First-principles data

We ran r²SCAN with spin–orbit coupling on γ-N₃Nb₄ [I4/mmm, no. 139] (r2SCAN structure) and found that its ρλ along the a axis at constant λ is 9.52 ×10⁻¹⁶ Ω m², its ρ₀λ product along c (constant mean free path approximation) is 14.1 ×10⁻¹⁶ Ω m² and its ρλ (constant λ, from direction-averaged σ) is 10.7 ×10⁻¹⁶ Ω m².
We ran LAK on La7Rh3 [P63mc] (r2SCAN structure) and found that its ρλ along the a axis at constant λ is 32.3 ×10⁻¹⁶ Ω m², its ρ₀λ product along c (constant mean free path approximation) is 23.2 ×10⁻¹⁶ Ω m² and its ρλ (constant λ, from direction-averaged σ) is 28.6 ×10⁻¹⁶ Ω m².
When Mo2Ni6P3 [Pmmn] (r2SCAN structure, axes a < c < b) is calculated with HSE, the ρλ along the a axis at constant λ is 17.0 ×10⁻¹⁶ Ω m², the ρ₀λ product along b (constant mean free path approximation) is 26.3 ×10⁻¹⁶ Ω m², the ρ₀λ product along c (constant mean free path approximation) is 23.4 ×10⁻¹⁶ Ω m² and the ρλ (constant λ, from direction-averaged σ) is 21.5 ×10⁻¹⁶ Ω m².
We ran HSE on As₄MgRh₆ [P6̄m2, no. 187] (r2SCAN structure) and found that its ρλ along the a axis at constant λ is 25.1 ×10⁻¹⁶ Ω m², its ρ₀λ product along c (constant mean free path approximation) is 23.0 ×10⁻¹⁶ Ω m² and its ρλ (constant λ, from direction-averaged σ) is 24.4 ×10⁻¹⁶ Ω m².
When Au₂Nb [P6/mmm, no. 191] is calculated with RPBE (remark: not checked against measurements; the lattice has imaginary phonons at 295 K in one or more functionals), the ρλ along the a axis at constant λ is 31.1 ×10⁻¹⁶ Ω m², the ρ₀λ product along c (constant mean free path approximation) is 9.62 ×10⁻¹⁶ Ω m² and the ρλ averaged over directions at constant λ is 17.8 ×10⁻¹⁶ Ω m².
We ran GGA-PBEsol on CuScSi [P6̄2m, no. 189] (r2SCAN structure) and found that its ρλ along the a axis at constant λ is 56.1 ×10⁻¹⁶ Ω m², its ρ₀λ product along c (constant mean free path approximation) is 26.9 ×10⁻¹⁶ Ω m² and its ρλ (constant λ, from direction-averaged σ) is 41.2 ×10⁻¹⁶ Ω m².
When BePd₂ [I4/mmm, no. 139] (r2SCAN structure) is calculated with HSE, the ρλ along the a axis at constant λ is 8.96 ×10⁻¹⁶ Ω m², the ρ₀λ product along c (constant mean free path approximation) is 9.76 ×10⁻¹⁶ Ω m² and the ρλ (constant λ, from direction-averaged σ) is 9.21 ×10⁻¹⁶ Ω m².
We ran LAK on MnP-type nickel monosilicide (r2SCAN structure, axes b < a < c) and found that its ρλ along the a axis at constant λ is 10.8 ×10⁻¹⁶ Ω m², its ρ₀λ product along b (constant mean free path approximation) is 13.2 ×10⁻¹⁶ Ω m², its ρ₀λ product along c (constant mean free path approximation) is 14.6 ×10⁻¹⁶ Ω m² and its ρλ (constant λ, from direction-averaged σ) is 12.7 ×10⁻¹⁶ Ω m².
We ran HSE on CGe₃Y₅ [P6₃/mcm, no. 193] (r2SCAN structure) and found that its ρλ along the a axis at constant λ is 73.0 ×10⁻¹⁶ Ω m², its ρ₀λ product along c (constant mean free path approximation) is 15.5 ×10⁻¹⁶ Ω m² and its ρλ (constant λ, from direction-averaged σ) is 32.6 ×10⁻¹⁶ Ω m².
We ran r²SCAN with spin–orbit coupling on Al₃Pd₅ [Pbam, no. 55] (r2SCAN structure, axes c < a < b) and found that its ρλ along the a axis at constant λ is 20.7 ×10⁻¹⁶ Ω m², its ρ₀λ product along b (constant mean free path approximation) is 18.1 ×10⁻¹⁶ Ω m², its ρ₀λ product along c (constant mean free path approximation) is 15.2 ×10⁻¹⁶ Ω m² and its ρλ (constant λ, from direction-averaged σ) is 17.7 ×10⁻¹⁶ Ω m².
We ran r²SCAN on hexagonal rhenium diboride (r2SCAN structure) and found that its ρλ along the a axis at constant λ is 17.7 ×10⁻¹⁶ Ω m², its ρ₀λ product along c (constant mean free path approximation) is 6.33 ×10⁻¹⁶ Ω m² and its ρλ (constant λ, from direction-averaged σ) is 11.1 ×10⁻¹⁶ Ω m².
When BaAu2Sn2 [P4/nmm] (r2SCAN structure) is calculated with r²SCAN, the ρλ along the a axis at constant λ is 12.8 ×10⁻¹⁶ Ω m², the ρ₀λ product along c (constant mean free path approximation) is 31.9 ×10⁻¹⁶ Ω m² and the ρλ (constant λ, from direction-averaged σ) is 16.0 ×10⁻¹⁶ Ω m².
When Ge₂Rh₂Sr [I4/mmm, no. 139] (r2SCAN structure) is calculated with r²SCAN with spin–orbit coupling, the ρλ along the a axis at constant λ is 24.1 ×10⁻¹⁶ Ω m², the ρ₀λ product along c (constant mean free path approximation) is 17.0 ×10⁻¹⁶ Ω m² and the ρλ (constant λ, from direction-averaged σ) is 21.1 ×10⁻¹⁶ Ω m².
When C14 Laves phase MgZn₂ (r2SCAN structure) is calculated with GGA-PBEsol, the ρλ along the a axis at constant λ is 14.3 ×10⁻¹⁶ Ω m², the ρ₀λ product along c (constant mean free path approximation) is 14.5 ×10⁻¹⁶ Ω m² and the ρλ (constant λ, from direction-averaged σ) is 14.4 ×10⁻¹⁶ Ω m².
When PbPt2O4 [P-1] (r2SCAN structure, axes a < b < c) is calculated with r²SCAN with spin–orbit coupling, the ρλ (constant λ, from direction-averaged σ) is 35.4 ×10⁻¹⁶ Ω m².
We ran GGA-PBEsol on parkerite-type Bi₂Ni₃Se₂ (r2SCAN structure, axes c < b < a) and found that its ρλ (constant λ, from direction-averaged σ) is 22.2 ×10⁻¹⁶ Ω m².
We ran r²SCAN on cubic Laves phase Au₂Pb (r2SCAN structure) and found that its ρ₀λ product (constant mean free path approximation) is 42.5 ×10⁻¹⁶ Ω m².
We ran RPBE on AuGa₂ [Fm3̄m, no. 225] (remark: not checked against measurements) and found that its ρ₀λ product (constant mean free path approximation) is 10.5 ×10⁻¹⁶ Ω m².
We ran GGA-PBEsol on RhSb [Pnma, no. 62] (r2SCAN structure, axes b < a < c) and found that its ρλ along the a axis at constant λ is 23.2 ×10⁻¹⁶ Ω m², its ρ₀λ product along b (constant mean free path approximation) is 19.0 ×10⁻¹⁶ Ω m², its ρ₀λ product along c (constant mean free path approximation) is 20.9 ×10⁻¹⁶ Ω m² and its ρλ (constant λ, from direction-averaged σ) is 20.9 ×10⁻¹⁶ Ω m².
When B2 BeRh is calculated with RPBE (remark: not checked against measurements), the ρ₀λ product (constant mean free path approximation) is 5.51 ×10⁻¹⁶ Ω m².
When tetragonal WSi2 [I4/mmm] is calculated with GGA-PBEsol (remark: not checked against measurements), the ρλ along the a axis at constant λ is 51.6 ×10⁻¹⁶ Ω m², the ρ₀λ product along c (constant mean free path approximation) is 39.0 ×10⁻¹⁶ Ω m² and the ρλ averaged over directions at constant λ is 46.5 ×10⁻¹⁶ Ω m².
When AsCu₃S₄ [P4̄3m, no. 215] (r2SCAN structure) is calculated with r²SCAN, the ρ₀λ product (constant mean free path approximation) is 41.2 ×10⁻¹⁶ Ω m².
We ran HSE on monoclinic tantalum ditelluride [C2/m, no. 12] (r2SCAN structure, axes b < c < a) (remark: without dispersion, so weakly bound layers or chains may lie too far apart) and found that its ρλ (constant λ, from direction-averaged σ) is 39.2 ×10⁻¹⁶ Ω m².
When Ca₅Ir [Pnma, no. 62] (r2SCAN structure, axes c < a < b) is calculated with HSE, the ρλ along the a axis at constant λ is 28.8 ×10⁻¹⁶ Ω m², the ρ₀λ product along b (constant mean free path approximation) is 28.5 ×10⁻¹⁶ Ω m², the ρ₀λ product along c (constant mean free path approximation) is 28.2 ×10⁻¹⁶ Ω m² and the ρλ (constant λ, from direction-averaged σ) is 28.5 ×10⁻¹⁶ Ω m².
When HfPV [Pnma, no. 62] (r2SCAN structure, axes b < a < c) is calculated with r²SCAN with spin–orbit coupling, the ρλ along the a axis at constant λ is 20.9 ×10⁻¹⁶ Ω m², the ρ₀λ product along b (constant mean free path approximation) is 29.3 ×10⁻¹⁶ Ω m², the ρ₀λ product along c (constant mean free path approximation) is 22.4 ×10⁻¹⁶ Ω m² and the ρλ (constant λ, from direction-averaged σ) is 23.7 ×10⁻¹⁶ Ω m².
We ran LAK on Pb [Fm-3m] (r2SCAN structure) and found that its ρ₀λ product (constant mean free path approximation) is 8.28 ×10⁻¹⁶ Ω m².
We ran GGA-PBEsol on B₂C₂Y [P4/mbm, no. 127] (r2SCAN structure) and found that its ρλ along the a axis at constant λ is 15.2 ×10⁻¹⁶ Ω m², its ρ₀λ product along c (constant mean free path approximation) is 13.6 ×10⁻¹⁶ Ω m² and its ρλ (constant λ, from direction-averaged σ) is 14.7 ×10⁻¹⁶ Ω m².
We ran r²SCAN on GeNbPt [Pnma, no. 62] (r2SCAN structure, axes b < a < c) and found that its ρλ along the a axis at constant λ is 20.8 ×10⁻¹⁶ Ω m², its ρ₀λ product along b (constant mean free path approximation) is 22.1 ×10⁻¹⁶ Ω m², its ρ₀λ product along c (constant mean free path approximation) is 18.4 ×10⁻¹⁶ Ω m² and its ρλ (constant λ, from direction-averaged σ) is 20.3 ×10⁻¹⁶ Ω m².
When AuCa [Cmcm, no. 63] (r2SCAN structure, axes a < c < b) is calculated with r²SCAN, the ρλ along the a axis at constant λ is 19.4 ×10⁻¹⁶ Ω m², the ρ₀λ product along b (constant mean free path approximation) is 15.8 ×10⁻¹⁶ Ω m², the ρ₀λ product along c (constant mean free path approximation) is 10.0 ×10⁻¹⁶ Ω m² and the ρλ (constant λ, from direction-averaged σ) is 14.0 ×10⁻¹⁶ Ω m².
When Al3Ni [Pnma] (r2SCAN structure, axes c < a < b) is calculated with r²SCAN, the ρλ along the a axis at constant λ is 18.2 ×10⁻¹⁶ Ω m², the ρ₀λ product along b (constant mean free path approximation) is 12.5 ×10⁻¹⁶ Ω m², the ρ₀λ product along c (constant mean free path approximation) is 16.0 ×10⁻¹⁶ Ω m² and the ρλ (constant λ, from direction-averaged σ) is 15.2 ×10⁻¹⁶ Ω m².
We ran r²SCAN with spin–orbit coupling on Mo₃Si₄Y₂ [P2₁/c, no. 14] (r2SCAN structure, axes c < a < b) and found that its ρλ (constant λ, from direction-averaged σ) is 54.7 ×10⁻¹⁶ Ω m².
We ran TASK on L12 Rh₃Ta (remark: not checked against measurements) and found that its ρ₀λ product (constant mean free path approximation) is 9.53 ×10⁻¹⁶ Ω m².